First-principles data

formula	case	theory	remark	initial-state In 1s core-level binding energy shift relative to the In average in the defect-free film [eV]	initial-state indium 1s core-electron binding energy minus that of the same atom without the defect [eV]
amorphous oxide of In and Zn in the atomic ratio 1:1	In atom (bonded to 6 O; 3.94 Å from the defect) at interstitial H (charge -1; as H on metal; nearest metals In at 1.8 Å, In at 2.0 Å, In at 2.9 Å, In at 2.9 Å and In at 3.0 Å)	r2SCAN	not checked against measurements; a learned potential made the glass; usually not the lowest form at this charge; without the cell's charged background, about 0.2 eV higher per unit of positive charge; with the core hole its sign may differ	0.40	-0.01
a-InGaZnO4 obtained at a quenching rate of 270 K ps⁻¹	In atom (bonded to 5 O and 1 H; to 6 O without the defect; 2.35 Å from the defect) at an O vacancy holding two H (charge +2; as one H on metal and a hydroxyl; the missing O was bonded to 2 In and 1 Ga; nearest metals Ga at 1.8 Å, In at 2.4 Å, Zn at 2.9 Å, In at 3.0 Å and In at 3.7 Å)	r2SCAN	not checked against measurements; a learned potential made the glass; without the cell's charged background, about 0.2 eV higher per unit of positive charge; with the core hole its sign may differ	0.61	0.47
amorphous In-Ga-Zn-O (In:Ga:Zn = 4:2:3)	In atom (bonded to 5 O; 3.93 Å from the defect) at an O vacancy holding one H (charge -1; as H on metal; the missing O was bonded to 1 In, 1 Ga and 1 Zn; nearest metals Ga at 1.4 Å, In at 1.8 Å, Zn at 2.2 Å, In at 3.2 Å and Zn at 3.3 Å)	r2SCAN	not checked against measurements; a learned potential made the glass; it may ionize in a larger cell; metals trap two of the electrons, and in HSE06 such forms are almost never as stable as charge +1; without the cell's charged background, about 0.2 eV higher per unit of positive charge; with the core hole its sign may differ	0.21	0.01
amorphous In-Ga-Zn oxide (In:Ga:Zn = 2:1:3)	In atom (bonded to 4 O and 1 H; to 5 O without the defect; 2.05 Å from the defect) at an O vacancy holding one H (charge -1; as H on metal; the missing O was bonded to 2 In, 1 Ga and 1 Zn; nearest metals In at 2.1 Å, Zn at 2.1 Å, Ga at 2.1 Å, In at 2.2 Å and Zn at 3.3 Å)	r2SCAN	not checked against measurements; a learned potential made the glass; metals trap two of the electrons, and in HSE06 such forms are almost never as stable as charge +1; includes a lasting rearrangement of the glass; without the cell's charged background, about 0.2 eV higher per unit of positive charge; with the core hole its sign may differ	0.38	0.07
amorphous In-Ga-Zn-O (In:Ga:Zn = 3:1:1)	In atom (bonded to 6 O; 2.49 Å from the defect) at interstitial H (charge -1; as a hydroxyl; nearest metals In at 2.5 Å, Zn at 2.7 Å, In at 2.7 Å, In at 2.8 Å and In at 3.1 Å)	r2SCAN	not checked against measurements; a learned potential made the glass; it may ionize in a larger cell; metals trap two of the electrons, and in HSE06 such forms are almost never as stable as charge +1; includes a lasting rearrangement of the glass; without the cell's charged background, about 0.2 eV higher per unit of positive charge; with the core hole its sign may differ	-0.15	-0.44
amorphous In-Ga-Zn-O (In:Ga:Zn = 3:1:2)	In atom (with a share of the trapped electrons; neighbours O at 2.08, 2.12, 2.19, 2.20 and 2.34 Å; nearest metal Ga at 3.07 Å; 2.19 Å from the defect) at an O vacancy holding one H (charge -1; as H on metal; the missing O was bonded to 3 In; nearest metals In at 1.5 Å, In at 2.2 Å, Ga at 2.5 Å, In at 2.7 Å and In at 3.5 Å)	r2SCAN	not checked against measurements; a learned potential made the glass; it may ionize in a larger cell; metals trap two of the electrons, and in HSE06 such forms are almost never as stable as charge +1; includes a lasting rearrangement of the glass; without the cell's charged background, about 0.2 eV higher per unit of positive charge; with the core hole its sign may differ	0.27	0.30
amorphous In-Ga-Zn-O (In:Ga:Zn = 2:2:1)	In atom (bonded to 6 O; to 5 O without the defect; 2.54 Å from the defect) at interstitial H (charge +1; as a hydroxyl; nearest metals In at 2.5 Å, In at 2.7 Å, In at 2.7 Å, In at 2.7 Å and Zn at 2.7 Å)	r2SCAN	not checked against measurements; a learned potential made the glass; includes a lasting rearrangement of the glass; without the cell's charged background, about 0.2 eV higher per unit of positive charge; with the core hole its sign may differ	-0.15	-0.11
amorphous In2O3	In atom (bonded to 5 O; 3.35 Å from the defect) at an O vacancy holding two H (charge 0; as two H on metals; the missing O was bonded to 4 In; nearest metals In at 2.0 Å, In at 2.1 Å, In at 2.9 Å, In at 3.2 Å and In at 3.6 Å)	r2SCAN	not checked against measurements; a learned potential made the glass; the structure isn't a minimum in HSE06; with the core hole its sign may differ	0.30	-0.11
amorphous In-Ga-Zn-O (In:Ga:Zn = 1:3:6)	In atom (bonded to 6 O; to 5 O without the defect; 3.91 Å from the defect) at interstitial H (charge -1; as a hydroxyl; nearest metals Zn at 2.4 Å, Ga at 2.4 Å, Zn at 2.6 Å, Ga at 2.9 Å and Zn at 3.2 Å)	r2SCAN	not checked against measurements; a learned potential made the glass; it may ionize in a larger cell; metals trap two of the electrons, and in HSE06 such forms are almost never as stable as charge +1; without the cell's charged background, about 0.2 eV higher per unit of positive charge; with the core hole its sign may differ	0.04	-0.08
amorphous oxide of In and Ga in the atomic ratio 1:1	In atom (bonded to 5 O; 2.71 Å from the defect) at interstitial H (charge -1; as H on metal; nearest metals In at 1.9 Å, In at 2.3 Å, In at 2.7 Å, In at 3.2 Å and Ga at 3.4 Å)	r2SCAN	not checked against measurements; a learned potential made the glass; usually not the lowest form at this charge; without the cell's charged background, about 0.2 eV higher per unit of positive charge; with the core hole its sign may differ	-0.31	0.02
amorphous In-Ga-Zn-O (In:Ga:Zn = 10:1:1)	In atom (neighbours O at 2.08, 2.11, 2.11, 2.24, 2.29 and 2.52 Å; nearest metal Ga at 3.18 Å; 2.52 Å from the defect) at interstitial H (charge +1; as a hydroxyl; nearest metals In at 2.5 Å, In at 2.6 Å, In at 2.7 Å, In at 2.9 Å and In at 3.1 Å)	r2SCAN	not checked against measurements; a learned potential made the glass; includes a lasting rearrangement of the glass; without the cell's charged background, about 0.2 eV higher per unit of positive charge; with the core hole its sign may differ	0.33	0.31
amorphous oxide of In and Ga in the atomic ratio 3:1	In atom (bonded to 6 O; 3.74 Å from the defect) at an O vacancy holding two H (charge +2; as one H on metal and a hydroxyl; the missing O was bonded to 1 In and 2 Ga; nearest metals Ga at 1.7 Å, Ga at 2.2 Å, In at 2.4 Å, In at 3.2 Å and Ga at 3.4 Å)	r2SCAN	not checked against measurements; a learned potential made the glass; includes a lasting rearrangement of the glass; without the cell's charged background, about 0.2 eV higher per unit of positive charge; with the core hole its sign may differ	0.22	0.11